Computed values

According to DD-PBE0 on HSE06 geometries, the complex formed by a missing oxygen atom and a substitutional silicon impurity at the zirconium site in monoclinic ZrO2 (net charge +1, electron spin 1/2, host O site with 3 bonds to Zr averaging 2.09 Å, symmetry close to C1) (remark: this charge is never the stable one) has a total spin-up minus spin-down population of the O atoms of 0.31 electrons, a total spin-up minus spin-down population of the Si atoms of 0.01 electrons and a total spin-up minus spin-down population of the Zr atoms of 0.68 electrons.